Simulation summary

HSE06 gives a Zn-for-Si substitution in 4H-silicon carbide (4H, hexagonal Si site, charge state -2) (remark: from a small supercell, whose images affect the defect strongly) a distance from Zn to C (the 3 nearest C) of 2.02 Å, a stretching force constant between Zn and C (the 3 nearest C) of 7.1 eV/Å², a distance from Zn to C (the 4th nearest C) of 2.04 Å and a stretching force constant between Zn and C (the 4th nearest C) of 6.3 eV/Å².